{"formula": "Ti3C2S", "sg": "P63/mmc", "xc": "r2SCAN meta-GGA", "σ_abs/V for a small spherical nanoparticle in water at λ = 400–700 nm [μm²/μm³]": 15, "σ_abs/V for a small spherical nanoparticle in water at λ = 700–1350 nm [μm²/μm³]": 6.1}
{"formula": "Y2RhSi2 (yttrium rhodium silicide)", "sg": "P4/mbm, No. 127", "xc": "r2SCAN meta-GGA", "σ_abs/V for a small spherical nanoparticle in water at λ = 400–700 nm [μm²/μm³]": 13, "σ_abs/V for a small spherical nanoparticle in water at λ = 700–1350 nm [μm²/μm³]": 5.7}
{"formula": "HfZrGe4 (hafnium zirconium germanide)", "sg": "Amm2, No. 38", "xc": "r2SCAN meta-GGA", "σ_abs/V for a small spherical nanoparticle in water at λ = 400–700 nm [μm²/μm³]": 10, "σ_abs/V for a small spherical nanoparticle in water at λ = 700–1350 nm [μm²/μm³]": 3.6}
{"formula": "NiIr2Ge3 (nickel iridium germanide)", "sg": "R-3c, No. 167", "xc": "r2SCAN meta-GGA", "σ_abs/V for a small spherical nanoparticle in water at λ = 400–700 nm [μm²/μm³]": 18, "σ_abs/V for a small spherical nanoparticle in water at λ = 700–1350 nm [μm²/μm³]": 5.8}
{"formula": "ScIrH3", "sg": "Cmcm", "xc": "r2SCAN meta-GGA", "σ_abs/V for a small spherical nanoparticle in water at λ = 400–700 nm [μm²/μm³]": 10, "σ_abs/V for a small spherical nanoparticle in water at λ = 700–1350 nm [μm²/μm³]": 3.2}
{"formula": "Ti2VAl intermetallic", "sg": "Fm-3m, No. 225", "xc": "r2SCAN meta-GGA", "σ_abs/V for a small spherical nanoparticle in water at λ = 400–700 nm [μm²/μm³]": 10, "σ_abs/V for a small spherical nanoparticle in water at λ = 700–1350 nm [μm²/μm³]": 4.8}
{"formula": "TiVZn2", "sg": "P4/mmm", "xc": "r2SCAN meta-GGA", "σ_abs/V for a small spherical nanoparticle in water at λ = 400–700 nm [μm²/μm³]": 15, "σ_abs/V for a small spherical nanoparticle in water at λ = 700–1350 nm [μm²/μm³]": 5.2}
{"formula": "Y3Cu6Sn5 intermetallic", "sg": "Immm, No. 71", "xc": "r2SCAN meta-GGA", "σ_abs/V for a small spherical nanoparticle in water at λ = 400–700 nm [μm²/μm³]": 14, "σ_abs/V for a small spherical nanoparticle in water at λ = 700–1350 nm [μm²/μm³]": 4.3}
{"formula": "SrLa2Mg9 intermetallic", "sg": "R-3m, No. 166", "xc": "r2SCAN meta-GGA", "σ_abs/V for a small spherical nanoparticle in water at λ = 400–700 nm [μm²/μm³]": 20, "σ_abs/V for a small spherical nanoparticle in water at λ = 700–1350 nm [μm²/μm³]": 4.9}
{"formula": "TaFe2Ru intermetallic", "sg": "F-43m, No. 216", "xc": "r2SCAN meta-GGA", "σ_abs/V for a small spherical nanoparticle in water at λ = 400–700 nm [μm²/μm³]": 11, "σ_abs/V for a small spherical nanoparticle in water at λ = 700–1350 nm [μm²/μm³]": 3.6}
{"formula": "SrRuAsF", "sg": "P4/nmm", "xc": "r2SCAN meta-GGA", "σ_abs/V for a small spherical nanoparticle in water at λ = 400–700 nm [μm²/μm³]": 15, "σ_abs/V for a small spherical nanoparticle in water at λ = 700–1350 nm [μm²/μm³]": 3.4}
{"formula": "Hf2RhPd intermetallic", "sg": "C2/m, No. 12", "xc": "r2SCAN meta-GGA", "σ_abs/V for a small spherical nanoparticle in water at λ = 400–700 nm [μm²/μm³]": 16, "σ_abs/V for a small spherical nanoparticle in water at λ = 700–1350 nm [μm²/μm³]": 5.6}
{"formula": "Sr3Ca2Ag4 intermetallic", "sg": "C2/m, No. 12", "xc": "r2SCAN meta-GGA", "σ_abs/V for a small spherical nanoparticle in water at λ = 400–700 nm [μm²/μm³]": 55, "σ_abs/V for a small spherical nanoparticle in water at λ = 700–1350 nm [μm²/μm³]": 5.5}
{"formula": "HfZrCTe", "sg": "P-3m1, No. 164", "xc": "r2SCAN meta-GGA", "σ_abs/V for a small spherical nanoparticle in water at λ = 400–700 nm [μm²/μm³]": 18, "σ_abs/V for a small spherical nanoparticle in water at λ = 700–1350 nm [μm²/μm³]": 5.9}
{"formula": "CaCu2In5 intermetallic", "sg": "Immm, No. 71", "xc": "r2SCAN meta-GGA", "σ_abs/V for a small spherical nanoparticle in water at λ = 400–700 nm [μm²/μm³]": 10, "σ_abs/V for a small spherical nanoparticle in water at λ = 700–1350 nm [μm²/μm³]": 2.7}
{"formula": "La3Mg2Al intermetallic", "sg": "P-3m1, No. 164", "xc": "r2SCAN meta-GGA", "σ_abs/V for a small spherical nanoparticle in water at λ = 400–700 nm [μm²/μm³]": 16, "σ_abs/V for a small spherical nanoparticle in water at λ = 700–1350 nm [μm²/μm³]": 4.2}
{"formula": "Sr3Rh2Zn9 intermetallic", "sg": "Immm, No. 71", "xc": "r2SCAN meta-GGA", "σ_abs/V for a small spherical nanoparticle in water at λ = 400–700 nm [μm²/μm³]": 24, "σ_abs/V for a small spherical nanoparticle in water at λ = 700–1350 nm [μm²/μm³]": 4.9}
{"formula": "Y2Pt3AgGe4 (yttrium platinum silver germanide)", "sg": "P-4m2, No. 115", "xc": "r2SCAN meta-GGA", "σ_abs/V for a small spherical nanoparticle in water at λ = 400–700 nm [μm²/μm³]": 20, "σ_abs/V for a small spherical nanoparticle in water at λ = 700–1350 nm [μm²/μm³]": 7.0}
{"formula": "LaAu5In intermetallic", "sg": "I-4m2, No. 119", "xc": "r2SCAN meta-GGA", "σ_abs/V for a small spherical nanoparticle in water at λ = 400–700 nm [μm²/μm³]": 18, "σ_abs/V for a small spherical nanoparticle in water at λ = 700–1350 nm [μm²/μm³]": 5.4}
{"formula": "SrFeB", "sg": "P4/nmm", "xc": "r2SCAN+rVV10", "σ_abs/V for a small spherical nanoparticle in water at λ = 400–700 nm [μm²/μm³]": 22, "σ_abs/V for a small spherical nanoparticle in water at λ = 700–1350 nm [μm²/μm³]": 10}
{"formula": "Ta2NiRu intermetallic", "sg": "I4/mmm, No. 139", "xc": "r2SCAN meta-GGA", "σ_abs/V for a small spherical nanoparticle in water at λ = 400–700 nm [μm²/μm³]": 11, "σ_abs/V for a small spherical nanoparticle in water at λ = 700–1350 nm [μm²/μm³]": 4.1}
{"formula": "LaPtGa", "sg": "P-6m2", "xc": "r2SCAN meta-GGA", "σ_abs/V for a small spherical nanoparticle in water at λ = 400–700 nm [μm²/μm³]": 23, "σ_abs/V for a small spherical nanoparticle in water at λ = 700–1350 nm [μm²/μm³]": 6.1}
{"formula": "GeTe2", "sg": "C2/c, No. 15", "xc": "r2SCAN+rVV10", "σ_abs/V for a small spherical nanoparticle in water at λ = 400–700 nm [μm²/μm³]": 10, "σ_abs/V for a small spherical nanoparticle in water at λ = 700–1350 nm [μm²/μm³]": 3.2}
{"formula": "Ag5Ga4Sn", "sg": "C2/m", "xc": "r2SCAN meta-GGA", "σ_abs/V for a small spherical nanoparticle in water at λ = 400–700 nm [μm²/μm³]": 7.6, "σ_abs/V for a small spherical nanoparticle in water at λ = 700–1350 nm [μm²/μm³]": 1.5}